compound & case & method & remark & transition level above valence band of β-Ga2O3 (+2/+1) [eV] \\
\hline
Sn on Ga's site with added H near the interface of amorphous SiO2 on β-Ga2O3(-201) & site 2.6 Å deep in the β-Ga$_2$O$_3$ layer from interface 1 & HISS & one site in one model; a metastable level in HSE06; its depth differs with its charge; the same calculation in HSE06 missed its lab check & 4.38 \\